formula; symmetry; method; result
tetragonal BiAmV2O8; I-4m2, No. 119; r2SCAN; "valence-band hole effective mass within the ab plane 26 m₀; c-axis hole effective mass 8.8 m₀"
La3CoGa; C2/m; r2SCAN; "real part of the dielectric function at 633 nm -0.88; imaginary relative permittivity (2nk) at 633 nm 23"
C6H4ClIO; P21/c; r2SCAN + SOC; "VB spin splitting 0.00 meV; valence-band linear Rashba/Dresselhaus spin-splitting coefficient 0.00 eV Å; spin-orbit-induced spin splitting in the conduction band 0.00 meV; linear spin-splitting coefficient of the conduction band 0.00 eV Å"
Ba3Ca3Ag4; Amm2; r2SCAN; "ħω_p (intraband, unscreened) 2.23 eV; lowest bare plasma energy over all polarisations 2.03 eV; ħω of the lowest plasmon 8.11 eV; plasmonic FOM (−Re ε/Im ε) at 633 nm 0.91; solar absorptance of an opaque sample 36 %; luminous transmittance T_lum for a 10 nm thin film 50 %"
hafnon (hafnium orthosilicate); -; r2SCAN; "pressure coefficient of the band gap dE_g/dP 24.7 meV/GPa; computed dE_g/d ln V -5.82 eV; computed hydrostatic deformation potential of the lowest direct gap (dE/d ln V) -7.10 eV; inverse volume compressibility 235 GPa"
tetragonal HfAg3Zn12; P4/mmm, No. 123; r2SCAN; electronic density of states N(E_F) with SO coupling 0.23 per eV per atom
ThHfCo2H6; R-3m; HSE06; computed bandgap energy 0.0 eV
monoclinic La2BiH3; C2/m, No. 12; r2SCAN; conduction-band effective mass 0.59 m₀
AgPd2Se3; P-3m1; r2SCAN; "distance between the nearest palladium and selenium atoms 2.45 Å; distance between the nearest silver and palladium atoms 2.84 Å"
monoclinic BaAgCrTe3; P21/m, No. 11; r2SCAN+rVV10; computed bandgap energy 0.3 eV
orthorhombic La4NiO8; Cmmm, No. 65; r2SCAN+U shifted to the HSE06 gap; "refractive index n_a at 589 nm 2.45; RI at 589 nm (along b) 2.68; index of refraction along c at a wavelength of 589 nm 2.42"
Co4Pd2Pt; Cmmm; r2SCAN; electronic density of states N(E_F) with SO coupling 0.76 per eV per atom
Ti7Cl16; P21/c; r2SCAN+U shifted to the HSE06 gap; "refractive index in the long-wavelength limit 2.08; electronic dielectric constant 4.32; refractive index at 589 nm 1.68; birefringence in the long-wavelength limit 0.409; birefringence at a wavelength of 589 nm 0.851; photon energy at which the direct absorption coefficient reaches 1 μm⁻¹ 1.28 eV"
tetragonal Sc2Cu2Al; P4/mbm, No. 127; r2SCAN; "Sc-site V_zz 1.87 ×10²¹ V/m²; EFG asymmetry parameter η at the Sc site 0.90; magnitude of the Sc quadrupole coupling constant 9.97 MHz; highest zero-field quadrupole resonance frequency of the Sc nuclei 1.95 MHz; Cu-site V_zz 4.04 ×10²¹ V/m²; EFG asymmetry parameter η at the Cu site 0.60"
orthorhombic RbGdHgTe3; Cmcm, No. 63; r2SCAN+rVV10; "distance between the nearest mercury and tellurium atoms 2.79 Å; distance between the nearest gadolinium and tellurium atoms 3.13 Å; distance between the nearest rubidium and tellurium atoms 3.67 Å"
monoclinic La6As5F; C2/m, No. 12; r2SCAN+rVV10; heat of formation -2.0 eV per atom
Sr2Pt3Al5; Ibam; r2SCAN; "width of the hyperbolic region 0.00 eV; average imaginary part of the interband relative permittivity (800–2500 nm) 41"
AgPd2Te6; C2/m; r2SCAN+rVV10; "Ag 4d PDOS per atom integrated over occupied states 9.8; centroid of the occupied Ag 4d PDOS (E_F = 0) -4.66 eV; Pd 4d PDOS per atom integrated over occupied states 9.1; centroid of the occupied Pd 4d PDOS (E_F = 0) -3.76 eV; Te 5s PDOS per atom integrated over occupied states 1.9; centroid of the occupied Te 5s PDOS (E_F = 0) -11.55 eV"
Fr2Ga2As2Se; C2/m; HSE06; computed bandgap energy 1.1 eV
tetragonal Y2TiGaN; P4/mmm, No. 123; r2SCAN; "Ga 4p PDOS per atom integrated over occupied states 2.5; centroid of the occupied Ga 4p PDOS (E_F = 0) -1.76 eV; N 2p PDOS per atom integrated over occupied states 4.2; centroid of the occupied N 2p PDOS (E_F = 0) -4.36 eV"
triclinic C8H5Mn2NO8; P-1, No. 2; r2SCAN+rVV10; effective electron mass in the a direction 6.7 m₀
orthorhombic RbLiPr2S4; Cmcm, No. 63; r2SCAN+rVV10; V/N 26 Å^3/atom
tetragonal Nb4CoAs; P4/mcc, No. 124; r2SCAN; "average Bader charge of Nb 0.63 e; average Bader charge of Co -1.32 e; average Bader charge of As -1.20 e"
orthorhombic VMo5Rh6; Immm, No. 71; r2SCAN; "V 3d PDOS per atom integrated over occupied states 3.8; centroid of the occupied V 3d PDOS (E_F = 0) -1.85 eV; Mo 4d PDOS per atom integrated over occupied states 5.1; centroid of the occupied Mo 4d PDOS (E_F = 0) -2.79 eV; Rh 4d PDOS per atom integrated over occupied states 8.2; centroid of the occupied Rh 4d PDOS (E_F = 0) -3.20 eV"